SiH3I* → SiH3* + I* on Mo(321); harmonic transition-state theory on r2SCAN+rVV10//rev-vdW-DF2 (remark: the same calculation in rev-vdW-DF2 missed its lab check on barriers; it probably has a faster way to split; no saddle, as the path falls straight to the products; a reactant or product has no intact minimum); log10 of the site-normalized backward rate constant in s⁻¹ at unit coverages, 300 °C: -9.1